The reaction PH2* → PH* + H* (decomposition of an adsorbed fragment; the group's H moves to a surface Ge atom that is two bonds from its site, and its P atom bonds to a surface Ge atom that is two bonds from its site) at the two atoms of one dimer (Ge-PH2 and Ge-H) on otherwise clean Ge(001)-2×1 under −3.0% in-plane strain (periodic surface cell, 2.41 nm²) was studied in transition-state theory on HSE06-D3(BJ)//r2SCAN+rVV10 (remark: r2SCAN+rVV10 missed its lab check on barriers; its electronic state is in doubt; may be too high, as neighbouring dimers tilt alike at a saddle), where its log10 of k in 1/s for the activated step at a temperature of 300 °C equals -0.2, its log10 of k in 1/s for the activated step at a temperature of 400 °C equals 1.8 and its log10 of k in 1/s for the activated step at a temperature of 500 °C equals 3.3.
supported In_6 on the bare CoSi2(111) surface terminated by the Si-Co-Si trilayer (lowest-lying isomer found, unreacted with the support) was studied in RPBE (remark: the same calculation in r2SCAN+rVV10 missed its lab check; a larger cell may hold a lower, longer shape), where its binding energy per atom relative to isolated adatoms (positive = bound) equals -0.40 eV, its adatom detachment energy (one atom, final state an isolated adatom) equals -0.94 eV, its average energy per atom needed to remove all atoms of the cluster from the surface to vacuum as free atoms equals 2.26 eV, its binding energy relative to separate adsorbed clusters of 4 and 2 atoms (positive if bound) equals -1.91 eV and its binding energy relative to separate adsorbed clusters of 3 and 3 atoms (positive if bound) equals -1.95 eV.
Within RPBE on rescaled r2SCAN geometries, a freestanding 1.65-nm-thick (101)-oriented thin film of Pt2Si (No. 139) ([010] transport at 300 K, 15 atomic layers, two Pt-terminated surfaces with an as-cut outer Pt–Si interlayer distance of 0.82 Å) (remark: not checked against measurements) is found to have a Sharvin conductance per width GSh/W at a Fermi-level offset of -0.2 eV of 9.80 G₀/nm, a Sharvin conductance per width GSh/W at a Fermi-level offset of -0.1 eV of 9.87 G₀/nm, a Sharvin conductance per width GSh/W at a Fermi-level offset of +0.1 eV of 9.42 G₀/nm and a Sharvin conductance per width GSh/W at a Fermi-level offset of +0.2 eV of 9.82 G₀/nm.
an Be atom dissolved interstitially in amorphous TiB2 (relaxed from the largest voids, site-averaged) was studied in RPBE on r2SCAN geometries (remark: not checked against measurements; a learned potential made the glass; the glass settled further at some sites), where its dissolution energy relative to bulk Be equals -0.06 eV.
The recoil ejection of OH from the surface of rearranged form of amorphous HfO2 with F, then modified (added HF: 0.8 per nm²) (kick along the outward normal to the group OH as a whole, which has 2 O-Hf bonds to the surface and whose O lies 2.52 Å below the highest atom, 1.19 nm² cell at 0 K, one trajectory after a recoil of 11.13 eV) was studied in r2SCAN molecular dynamics (remark: a learned potential made the glass), where its restoring force on OH at 50.85 fs equals 0.56 eV/Å and its restoring force on OH at 64.22 fs equals 0.31 eV/Å.
A Ga atom (bonded to 5 O; 3.86 Å from the defect) at an O vacancy (charge +2; the missing O was bonded to 3 Ga; nearest metals Ga at 1.6 Å, Ga at 2.3 Å, Ga at 3.0 Å, Ga at 3.2 Å and Ga at 3.3 Å) in a-InGaZnO (In:Ga:Zn = 1:4:1) was studied in r²SCAN (remark: not checked against measurements; a learned potential made the glass; includes a lasting rearrangement of the glass; without the cell's charged background, about 0.2 eV higher per unit of positive charge; with the core hole its sign may differ), where its initial-state Ga 1s core-level binding energy shift relative to the Ga average in the defect-free film equals -0.10 eV and its initial-state Ga 1s core-level shift (CLS) from the same atom's binding energy in the pristine structure equals -0.05 eV.
An In atom (with a share of the trapped electrons; neighbours O at 2.15, 2.17, 2.18, 2.22 and 2.38 Å; nearest metal In at 3.16 Å; 1.99 Å from the defect) at an O vacancy holding one H (charge -1; as H on metal; the missing O was bonded to 3 In and 1 Zn; nearest metals In at 2.0 Å, In at 2.0 Å, Zn at 2.3 Å, In at 2.7 Å and Zn at 3.2 Å) in a-InGaZnO (In:Ga:Zn = 4:2:3) was studied in LAK ΔSCF on r2SCAN geometries (remark: not checked against measurements; a learned potential made the glass; it may ionize in a larger cell; metals trap two of the electrons, and in HSE06 such forms are almost never as stable as charge +1; without the cell's charged background, about 0.2 eV higher per unit of positive charge), where its In 3d BE shift vs. mean In BE of the defect-free film equals -0.94 eV.
the dissociation of adsorbed CCHC to adsorbed CHC and C on the Rh(211) surface with atomic oxygen preadsorbed at a coverage of 19.7 nm⁻² (cell cross-section 1.07 nm^2) was studied in optB88-vdW//rev-vdW-DF2 (remark: the same calculation in rev-vdW-DF2 missed its lab check on clean surfaces' barriers; the surface itself rearranges; may include a further rebuilding of the surface), where its change in transition-state energy from the clean surface, with both energies relative to the gas equals 3.01 eV.
Within r2SCAN on r2SCAN+rVV10 geometries, the reaction Si-N + HBr → Si-Br + H-N of one molecule with one Si-N bond in amorphous SiBCN network in which 8% of the atoms are hydrogen (simulation cell Si28B24N54C8H10) (one representative 1.67 Å bond, attacked Si coordinated by 3 N and 1 C, leaving N by 3 Si at 124° and 140° to that bond) (remark: not checked against measurements; the glass is a bond-switching model; other bonds change too; this glass's gap and easiest reactions may be those of defects) is found to have a relative energy ΔE of the reactant complex (free gas + empty glass = 0) of 7.05 eV.
a near-interface C dangling bond with three Si neighbours in SiO2 on the polar 4H-SiC surfaces (0.8 Å into the 4H-SiC from interface 2, the C face, (000-1), of 4H-SiC against SiO2, total charge +1, reaction: C-H → bare C + H in a nearby bond) was studied in r²SCAN (remark: one path at one site in one model; the products have a lower arrangement; only H's modes are counted; the same calculation in HSE06 missed its lab check), where its ΔZPE of the forward barrier for H equals -0.138 eV, its ZPE correction to the forward barrier (D) equals -0.098 eV, its ΔE_ZPE,rev (H) equals -0.141 eV, its zero-point contribution to the barrier of the back reaction with deuterium equals -0.100 eV, its change in reaction energy due to zero-point energy, for hydrogen equals 0.003 eV and its ΔZPE of reaction for D equals 0.002 eV.
Within ωB97M-V/SMD//B3LYP-D4 with 12 explicit outer waters, [Sc(C2H5O7P2)(H2O)4] in water (pentagonal bipyramidal, singlet, ligand bound by 3 phosphoryl O, protonated at alcohol O and phosphoryl O; ligand, in any protonation state: 1-hydroxyethane-1,1-diphosphonate) is found to have a total charge on the outer waters from IAO population analysis of 0.12 e.
Within rev-vdW-DF2, an ordered monolayer of the thiol C11H24S (R-SH → RS* + ½ H2, R = undecyl) on pristine Ta(110) (5.21 × 10¹⁴ molecules/cm², 2 per cell) is found to have a gauche defect count of the molecular tails of 0 per cell, a mean molecule–substrate bond count of 3.5 per molecule and an average distance from the adsorbate's S to the surface Ta atoms it is bonded to of 2.52 angstrom.